compound & symmetry & case & theory & remark & result \\
\hline
F-43m GaP(110) grown on Cmc2$_{1}$ Ge$_{2}$ON$_{2}$(110) & - & - & r2SCAN+rVV10 with HSE06 band edges & - & band offset VBM(film) − VBM(substrate) 2.17 eV; band offset CBM(film) − CBM(substrate) -0.0754 eV \\
Pm-3m ScRh$_{3}$(100)/Fm-3m BaO(100), fit 2 & - & - & r2SCAN+rVV10 & - & minimum atom–atom distance between film and substrate 1.98 Å; interface dipole 2.63 eV \\
inverse spinel Zn$_{2}$SnO$_{4}$ & P4$_{1}$22 & - & r²SCAN & - & average volume per atom 11.6 Å3/atom \\
WTe$_{3}$O$_{12}$ & R-3 & - & r2SCAN+rVV10 & - & magnetization M 0.00 μB/atom \\
Im-3m W(100) on Pm-3m ScPt3(100), fit 3 & - & - & r2SCAN+rVV10 & - & work of separation 5.07 J m-2; minimum atom–atom distance between film and substrate 2.49 Å; ΔΦ (film relative to the substrate) -0.776 eV \\
MoSTe on GaS & - & - & HSE06 with r2SCAN's spin-orbit shift & - & calculated E$_{g}$(bottom layer) 3.30 eV; calculated E$_{g}$(top layer) 1.49 eV \\
I4/mmm ZrAl3(001) on Ia-3 In2O3(110) & - & - & r2SCAN+rVV10 & this method failed a lab check: work of separation & work of separation 2.27 J m-2 \\
interface between Fe(110) and wolframite-structured ZnWO$_{4}$(010) & - & - & r2SCAN+rVV10 with HSE06 band edges & - & E$_{c}$ − E$_{F}$ at the interface 0.409 eV \\
P-3m1 MgI$_{2}$(0001) grown on I222 Ag$_{2}$BaSnS$_{4}$(100) & - & - & r2SCAN+rVV10 with HSE06 band edges & - & band offset VBM(film) − VBM(substrate) -1.60 eV; band offset CBM(film) − CBM(substrate) 1.22 eV \\
Pm-3n Nb$_{3}$Pt(110)/Pnma Rb$_{2}$ZnCl$_{4}$(010) & - & - & r2SCAN+rVV10 & - & minimum atom–atom distance between film and substrate 2.48 Å; interface dipole 0.197 eV \\
P2$_{1}$/c MoO$_{2}$(10-1)/Cmcm Hf$_{3}$AlN(001) & - & - & r2SCAN+rVV10 & - & work of separation 3.17 J m-2; minimum atom–atom distance between film and substrate 1.92 Å; ΔΦ (film relative to the substrate) 1.13 eV \\
Fm-3m MgO(100)/Fm-3m CaS(100) & - & - & r2SCAN+rVV10 & - & work of separation 0.422 J m-2; minimum atom–atom distance between film and substrate 2.94 Å; interface dipole -0.496 eV \\
Ca4Pd3Pt & P4/mmm & partner: GaN(10-10), face: (0 0 1) & r2SCAN+rVV10 & - & r2SCAN+rVV10 work of adhesion to GaN(10−10) 2.16 J m-2; W$_{ad}$/W$_{coh}$ with GaN(10−10) (r²SCAN+rVV10) 0.74 \\
VWB3 & Cmcm & - & r²SCAN & - & D$_{calc}$ 10.04 g/cm^3; energy above the convex hull of competing phases 23 meV per atom; cohesive energy of the solid 6.84 eV per atom; Fermi-level density of states 0.36 per eV per atom \\
W in contact with ZnTe(001) & - & - & r2SCAN with HSE06 band edges & this method failed a lab check: a barrier's change between two contacts on one III–V crystal; this method failed a lab check: a barrier's change between two nitrides or other such compounds on Si or Ge & E$_{c}$ − E$_{F}$ at the interface 1.25 eV; E$_{F}$ − E$_{v}$ at the interface 0.708 eV \\
P4$_{2}$/mnm ZnF$_{2}$(110) grown on I4$_{1}$/amd ZrSiO$_{4}$(100) & - & - & r2SCAN+rVV10 with HSE06 band edges & - & band offset VBM(film) − VBM(substrate) -0.438 eV; band offset CBM(film) − CBM(substrate) -0.774 eV \\
Pnma Sr2Sn(100) on P-31m BaSb2O6(11-20) & - & - & r2SCAN+rVV10 with HSE06 band edges & - & band offset VBM(film) − VBM(substrate) 4.62 eV; band offset CBM(film) − CBM(substrate) 0.282 eV \\
1L-TeO$_{2}$/1L-GaS & - & - & r2SCAN+rVV10 with HSE06 band edges & - & band offset CBM(top layer) − CBM(bottom layer) 0.588 eV \\
Pmc21 InGaN2(100) [wurtzite (11-20)] on F-43m ZnSe(100) & - & - & r2SCAN+rVV10 & - & work of separation 1.54 J m-2; minimum atom–atom distance between film and substrate 1.92 Å; interface dipole -0.0713 eV \\
Mg$_{2}$Pd$_{8}$P & P4/mmm & - & r²SCAN & - & calculated bandgap energy 0.00 eV \\
Fm-3m TaN(100)/I4/mmm K$_{2}$UO$_{4}$(001) interface & - & - & r2SCAN+rVV10 with HSE06 band edges & this method failed a lab check: a barrier's change between two metals on one substrate & E$_{c}$ − E$_{F}$ at the interface 0.666 eV; E$_{F}$ − E$_{v}$ at the interface 2.62 eV \\
bilayer NbSe$_{2}$Br$_{2}$ (space group 12) & - & - & r2SCAN+rVV10 & - & interfacial normal stiffness 42.6 GPa/nm; shear stiffness per unit area 9.83 GPa/nm; vertical separation Δz from the lower layer's top atom to the upper layer's bottom atom 2.25 Å \\
C2/c SnNb$_{2}$O$_{6}$(100) grown on R-3c LaAlO$_{3}$(0001) & - & - & r2SCAN+rVV10 with HSE06 band edges & - & band offset VBM(film) − VBM(substrate) 2.04 eV; band offset CBM(film) − CBM(substrate) -0.721 eV \\
Ti15C8 & Cm & - & r²SCAN & - & enthalpy of formation -0.75 eV per atom \\